Calculated properties

reactant complex of the gas-phase oxidative addition Ir(C2H4)(acac) + H2O → IrH(C2H4)(acac)(OH), singlet; acac: acetylacetonate
functional: r²SCAN-D4//ωB97X-D3(BJ)
remark: not checked against measurements
relative enthalpy at 298 K (vs. separated reactants): -113.7 kJ/mol